Simulation summary

- freestanding Hf0.5Zr0.5O2 membrane with (010) faces and 2 cation layers, derived from the polar oIII polymorph (Pca2_1), c as the polar axis, Hf and Zr alternating plane by plane, 2 O removed from each face of the 27 Å² slab cell with 2 F added for each one: r2SCAN on r2SCAN+rVV10 geometries (remark: not checked against measurements) polymorph energy of the bulk from which the slab was cut, measured from the monoclinic (P21/c) bulk 54.6 meV per cation
- a free-standing (011) film of 8 cation layers cut from polar orthorhombic (Pca21) HfO2, polar axis c, with 2 × (F⁻ added on the positive face and O replaced by F on the negative face) per 37 Å² cell: LDA on r2SCAN+rVV10 geometries (remark: not checked against measurements) polymorph energy of the bulk from which the slab was cut, measured from the monoclinic (P21/c) bulk 48.6 meV per cation
- freestanding (110)-oriented nonpolar Pbcn ZrO2 thin film with a thickness of 4 cation layers, indexed with a = 5.0 Å, b = 5.6 Å, c = 5.2 Å, no adsorbates: r2SCAN+rVV10 (remark: not checked against measurements) polymorph energy of the bulk from which the slab was cut, measured from the monoclinic (P21/c) bulk 142.5 meV per cation